Simulation summary

| Crystal | Space group | Method | Remark | Result |
|---|---|---|---|---|
| tetragonal PtRhV<sub>2</sub> | P4/mmm, #123 | r2SCAN meta-GGA | The state that began with all its spins parallel has lost its moments, and lies 12 meV per spin above this order in r2SCAN, which is far less than parallel spins do in the model. So its spins don't follow the model, and none of these values can be relied on | Curie–Weiss temperature -330 K |
| hexagonal Ru<sub>2</sub>Ca | P6<sub>3</sub>/mmc, #194 | r2SCAN meta-GGA | - | Curie–Weiss temperature 168 K |
| Ag2Ru2O7 | Fd-3m | r2SCAN meta-GGA | - | Curie–Weiss temperature -45 K |
| Mn3Al9Ge | P63/mmc | r2SCAN meta-GGA | With all its spins parallel, the crystal lies 3.6 meV per spin above this order in r2SCAN, which is far more than in the model. So its spins don't follow the model, and none of these values can be relied on | Curie–Weiss temperature 842 K |
| hexagonal Ga<sub>3</sub>RuCo<sub>2</sub>Zr<sub>3</sub> | P-62m, #189 | r2SCAN meta-GGA | - | Curie–Weiss temperature 73 K; magnon bandwidth W 347 meV; spin-wave velocity along the fastest direction 120 km/s; slowest spin-wave velocity v<sub>sw</sub> 69 km/s |
| trigonal Ru<sub>2</sub>RhSr<sub>3</sub>O<sub>9</sub> | P-3m1, #164 | r2SCAN meta-GGA | - | Curie–Weiss temperature 139 K; magnon stiffness constant D 466 meV Å²; exchange stiffness constant 5.9 pJ/m |
| orthorhombic V<sub>2</sub>TiSe<sub>4</sub> | Fdd2, #43 | r2SCAN meta-GGA | - | Curie–Weiss temperature -204 K |
| rhombohedral Mg<sub>15</sub>Sc<sub>2</sub>La<sub>2</sub> | R-3m, #166 | r2SCAN meta-GGA | - | Curie–Weiss temperature 189 K |
| LaFeCuC | P4/nmm | r2SCAN meta-GGA | The state that began with all its spins parallel has moments of quite other sizes, and lies 36 meV per spin above this order in r2SCAN, which is far less than in the model. So its spins don't follow the model, and none of these values can be relied on | Curie–Weiss temperature -443 K |
| orthorhombic TiAlSr<sub>2</sub>S<sub>5</sub> | Cmc2<sub>1</sub>, #36 | r2SCAN meta-GGA | - | Curie–Weiss temperature 8.7 K |
| cubic Al<sub>3</sub>FeLa | Pm-3m, #221 | r2SCAN meta-GGA | The state that began with all its spins parallel has lost its moments, and lies 38 meV per spin above this order in r2SCAN, which is far less than parallel spins do in the model. So its spins don't follow the model, and none of these values can be relied on | Curie–Weiss temperature -48 K |
| rhombohedral Al<sub>2</sub>ScY<sub>4</sub> | R-3m, #166 | r2SCAN meta-GGA | - | Curie–Weiss temperature 203 K |